Gd2Te3 [Pnma], (100) surface, 17.9 Å film by PBEsol -> net spin moment 2.8 μB per atom
YAgSnTe3 [P21/m], (010) surface, 8.5 Å film by r2SCAN -> CBM depth below vacuum 4.2 eV